Computed values

crystal & symmetry & system & method & density-of-states mass of the holes by G0W0 [mₑ] \\
\hline
ScGeSe3 & R-3, No. 148 & start: r²SCAN, carriers: holes & G₀W₀@r2SCAN, with spin-orbit coupling where it matters, at 300 K & 2.29 \\